compound  space group  theory  shear modulus [GPa]  Young's modulus E [GPa]  negative ratio of transverse to axial strain  D_calc [g/cc]  bulk modulus −V(∂P/∂V) [GPa]  universal anisotropy
Nb₅Mo₄Ru intermetallic  P4/mmm, #123  DFT-r2SCAN  85.3  228  0.33  9.54  230  0.69
Mn6RuPt  P4/mmm  DFT-r2SCAN  79.1  197  0.24  9.20  127  1.2
Hf2ZrZnN  Cmcm  DFT-r2SCAN  98.1  243  0.24  10.6  155  0.11
BaYAgTe3  P21/m  r²SCAN+rVV10  20.2  51.4  0.27  5.97  36.3  0.87
Ag₆AuGa intermetallic  P4/mmm, #123  DFT-r2SCAN  26.3  72.8  0.39  11.1  107  1.5
LaGeSi  Imma  DFT-r2SCAN  24.8  67.1  0.35  5.79  75.0  1.2
Hf2CoNi  Amm2  DFT-r2SCAN  42.6  117  0.38  12.4  156  3.2
Ti₂MnAu intermetallic  P4/mmm, #123  DFT-r2SCAN  52.8  138  0.30  8.89  117  1.8
BaLaIn intermetallic  P4/nmm, #129  DFT-r2SCAN  12.2  31.0  0.28  5.25  22.8  0.33
TlTmS₂ (thallium thulium sulfide)  R-3m, #166  r²SCAN+rVV10  32.1  80.6  0.26  7.29  55.4  0.62
BaLa₂Se₄ (barium lanthanum selenide)  I-42d, #122  r²SCAN+rVV10  31.5  80.1  0.27  6.13  58.4  0.29
CaMgRhGe₂ (calcium magnesium rhodium germanide)  I-4m2, #119  DFT-r2SCAN  39.9  103  0.30  5.46  83.3  0.25
W₃Mo intermetallic  P2/m, #10  DFT-r2SCAN  152  392  0.29  17  309  0.05
RbTh₂Se₆ (rubidium thorium selenide)  Immm, #71  r²SCAN+rVV10  24.6  62.2  0.26  6.42  40.3  1.2
NbGa  I41/amd  DFT-r2SCAN  77.5  202  0.30  8.17  168  1.2
TaNi₂Te₃ (tantalum nickel telluride)  P2₁/m, #11  r²SCAN+rVV10  19.9  50.7  0.27  8.28  30.8  2.8